| crystal | space group | theory | result |
|---|---|---|---|
| CaMg2Si2 | P4/mmm | r²SCAN | mean atomic volume 21 Å³ per atom |
| Cs2Pt2Bi2I | I4/mmm | r2SCAN+rVV10, from the Fermi surface | ⟨ωp⟩ 3.64 eV |
| AcCrO3 | Pm-3m | r2SCAN+rVV10, averaged at 300 K | average hole effective mass 3.50 m_e |
| CsAlGeSe4 | I-4 | r2SCAN+rVV10 | min ω_opt(Γ) 7 cm⁻¹; highest phonon frequency at Γ with the non-analytical term correction 424 cm⁻¹; mean polar phonon frequency 8 cm⁻¹ |